Simulation summary

zinc-blende SiC, (B(C)–P(Si)) defect complex, most stable geometry for each charge state
functional: DD-r²SCAN
remark: not checked against measurements
lowest principal value of the elastic dipole (positive if it expands the crystal) (charge 0): 3.5 eV
middle principal value of the elastic dipole (positive if it expands the crystal) (charge 0): 3.5 eV
highest principal value of the elastic dipole (positive if it expands the crystal) (charge 0): 3.8 eV

wurtzite AlN, Cl(N) defect, most stable geometry for each charge state
functional: HSE06
remark: not checked against measurements
lowest principal value of the elastic dipole (positive if it expands the crystal) (charge +1, Fermi level at the valence band top): 13.9 eV
middle principal value of the elastic dipole (positive if it expands the crystal) (charge +1, Fermi level at the valence band top): 15.9 eV
highest principal value of the elastic dipole (positive if it expands the crystal) (charge +1, Fermi level at the valence band top): 24.4 eV

diamond cubic Si, S(i) defect, at the lowest point of the migration energy curve
functional: HSE06
remark: the same calculation in r2SCAN missed its lab check
lowest principal value of the elastic dipole (positive if it expands the crystal) (charge 0): 3.5 eV
middle principal value of the elastic dipole (positive if it expands the crystal) (charge 0): 5.4 eV
highest principal value of the elastic dipole (positive if it expands the crystal) (charge 0): 24.4 eV

polar orthorhombic HfO2 (space group Pca21), (O(i)–O(i)) defect complex, most stable geometry for each charge state
functional: HSE06
remark: not checked against measurements
lowest principal value of the elastic dipole (positive if it expands the crystal) (charge +2, Fermi level at the valence band top): 13.7 eV
middle principal value of the elastic dipole (positive if it expands the crystal) (charge +2, Fermi level at the valence band top): 23.6 eV
highest principal value of the elastic dipole (positive if it expands the crystal) (charge +2, Fermi level at the valence band top): 36.1 eV

β-Si3N4 (space group P63/m), (O(N)–O(N)) defect complex, most stable geometry for each charge state
functional: r2SCAN
remark: the pair may not be bound; not checked against measurements
lowest principal value of the elastic dipole (positive if it expands the crystal) (charge +2, Fermi level at the valence band top): -3.6 eV
middle principal value of the elastic dipole (positive if it expands the crystal) (charge +2, Fermi level at the valence band top): -3.6 eV
highest principal value of the elastic dipole (positive if it expands the crystal) (charge +2, Fermi level at the valence band top): -2.7 eV

alpha-Al2O3 (space group R-3c), (C(O)–v(O)) defect complex, at the lowest point of the migration energy curve
functional: HSE06
remark: a rival form or path lies close; not checked against measurements
lowest principal value of the elastic dipole (positive if it expands the crystal) (charge 0): 2.0 eV
middle principal value of the elastic dipole (positive if it expands the crystal) (charge 0): 18.1 eV
highest principal value of the elastic dipole (positive if it expands the crystal) (charge 0): 18.7 eV

InGaZnO4 (space group P2/m), Y on Ga's site, with its cations ordered, in its lowest form at each charge
functional: DD-r²SCAN
remark: not checked against measurements
lowest principal value of the elastic dipole (positive if it expands the crystal) (charge 0): 13.0 eV
middle principal value of the elastic dipole (positive if it expands the crystal) (charge 0): 15.9 eV
highest principal value of the elastic dipole (positive if it expands the crystal) (charge 0): 17.5 eV

wurtzite GaN, (B(Ga)–F(N)) defect complex, most stable geometry for each charge state
functional: DD-r²SCAN
remark: not checked against measurements
lowest principal value of the elastic dipole (positive if it expands the crystal) (charge +2, Fermi level at the valence band top): -14.2 eV
middle principal value of the elastic dipole (positive if it expands the crystal) (charge +2, Fermi level at the valence band top): -7.4 eV
highest principal value of the elastic dipole (positive if it expands the crystal) (charge +2, Fermi level at the valence band top): 5.3 eV